Calculated properties

Cu2Sc2STe3 in C2 by GGA-PBEsol (remark: without LO-TO splitting) → highest zone-center phonon frequency 380 cm-1
ordered ZnS0.6Te0.4 in C2, -3% uniaxial strain along [010] by PET-OMat-S (machine-learned potential) → lowest optical phonon at the zone centre (negative if imaginary) 69.43 cm⁻¹
Na2Al2STeSe2 in C2 by vdW-DF-cx → mean electron effective mass 0.23 m_e
Cu2HgGeS2Te2 in C2, +1% biaxial strain in the (010) plane by HISS → calculated band gap 1.20 eV
Al5AsSb4 in R3m, +2.25% shear strain between [0001] and [11-20] by MACE-MPA-0 (machine-learned potential) → energy relative to the unstrained cell 1.029 meV/atom, shear stress 0.513 GPa
Zr-Ru-Cd compound Zr3RuCd2 in P4/mmm, on the lattice of Ti3RuCd2 by r2SCAN+D3(BJ) → density of states within about 0.2 eV of the Fermi level 0.764 states/eV per atom
ZnGeO3 in Amm2, +1% uniaxial strain along [010] by DFT-LDA → volume 13.8 Å³/atom
PdNiGe (palladium nickel germanide) in P4/nmm, +0.5% uniaxial strain along [001] by r2SCAN+rVV10 → density of states within about 0.2 eV of the Fermi level 0.161 states/eV per atom, energy relative to the unstrained cell 0.238 meV/atom, uniaxial stress, positive in tension 1.078 GPa
CsK2AsO4 in I-42m, at 10 GPa by HISS+SOC → calculated smallest direct gap 7.043 eV
Li-Nb-Ir-Tl compound LiNbIrTl in F-43m by BLYP → formation energy -0.14 eV/atom
Ag-Cu-Al compound AgCuAl4 in P4/mcc by PET-MAD-S 1.6 (machine-learned potential) → formation energy -0.02 eV/atom
Cs2CdMgI2Br4 in I4/mmm by GGA-PBEsol → calculated smallest direct gap 1.123 eV